Simulation summary

triclinic C₁₈H₁₆Cl₂N₄O₂Te₂ (P-1)
functional: rVV10
harmonic mean of the directional hole effective masses: 2.125 m0
Voigt–Reuss–Hill shear modulus: 5.94 GPa
Young's modulus E in the Hill approximation: 15.38 GPa
Poisson's ratio (Hill): 0.295